Q: What does DFT-HSE06 give for the W–La complex (W(Hf)–La(Zr)) in ordered Hf₀.₅Zr₀.₅O₂ (space group Pc) (polar orthorhombic phase, Hf and Zr in alternate (001) planes, charge -1, spin 1, about C1 symmetry, nucleus: Hf with 7 O at 2.05 to 2.24 Å, 3.5 Å from the atom with the most spin)?
A: The local spin population from Voronoi analysis is 0.003 electrons and the integrated d spin density inside the atomic PAW sphere is 0.002 electrons.